When F on O's site in α-Al2O3 in R-3c (charge 0, spin 1/2, about C2 symmetry, nucleus: Al with 6 O at 1.82 to 1.99 Å, 2.76 Å from the atom with the most spin, mean of 2 alike) is calculated with DD-PBE0 on HSE06 geometries (remark: this charge is never the stable one), the ²⁷Al quadrupolar coupling constant is -3.72 MHz and the Voronoi atomic spin population ρ is 0.008 electrons.